Simulation summary

tin(II) chloride phosphate [#40]; DFT (r2SCAN); ΔEf -1.84 eV atom⁻¹
strontium lutetium oxide [#62]; DFT-PBEsol; ΔEf -3.41 eV atom⁻¹
LuCoBe [#62]; DFT (r2SCAN); ΔEf -0.11 eV atom⁻¹
sodium metasilicate [#36]; hybrid DFT (HSE06); ΔEf -2.43 eV atom⁻¹ [observed: formation enthalpy = -363 kcal/mol, or -2.62 eV/atom (298 K)]
AuSnAs [#5]; DFT (r2SCAN); ΔEf -0.10 eV atom⁻¹
PdGeTeO6 [P312]; hybrid DFT (HSE06); ΔEf -1.02 eV atom⁻¹
Rb4CdV5O15Cl [P4]; DFT (r2SCAN); ΔEf -2.45 eV atom⁻¹
barium orthotitanate [#11]; DFT-PBE; ΔEf -2.97 eV atom⁻¹ [observed: Ba2TiO4 (P21/c): formation enthalpy = -2243 kJ/mol (298 K)]
Ta4Be2C3N3 [#166]; DFT (r2SCAN); ΔEf -0.85 eV atom⁻¹
ordered RuBr2.5Cl6.5 [#1]; r2SCAN+rVV10; ΔEf -0.43 eV atom⁻¹
TiNbAs [#62]; DFT (r2SCAN); ΔEf -0.81 eV atom⁻¹
boron phosphate [#9]; PBE0; ΔEf -2.41 eV atom⁻¹
lanthanum(III) telluride [#167]; r2SCAN+rVV10; ΔEf -1.81 eV atom⁻¹ [observed: La2Te3 (I-43d): formation enthalpy = -784.9 kJ/mol]
Sr2Sn [#62]; DFT (r2SCAN); ΔEf -0.75 eV atom⁻¹
Sc6Ru2Ga [#71]; DFT (r2SCAN); ΔEf -0.46 eV atom⁻¹
Th3MnSb4N2 [#129]; DFT (r2SCAN); ΔEf -1.22 eV atom⁻¹